Computed values

[r²SCAN] diamond cubic Si, complex formed by substitutional C and an O interstitial defect, charge state 0 (remark: such values missed their lab check; one k-point can split like atoms by about 0.3 eV; the frozen core may make Si's shifts 10 to 20% too large): initial-state Si 2p binding-energy shift from the perfect crystal (mean over 2 atoms 3.8 Å from the defect's centre) = -0.22 eV, initial-state Si 2p binding-energy shift from the perfect crystal (one atom 4.4 Å from the defect's centre) = 0.02 eV, initial-state Si 2p binding-energy shift from the perfect crystal (one atom 4.7 Å from the defect's centre) = -0.13 eV, initial-state Si 2p binding-energy shift from the perfect crystal (one atom 5.0 Å from the defect's centre) = -0.03 eV